Computed values

Task: estimate the HSE06+D3(BJ) result for I substituting for Te (site 6 of 7) in Zr3TiSeTe7 (space group P3m1) (1 in 21).
Answer: substitutional energy -0.41 eV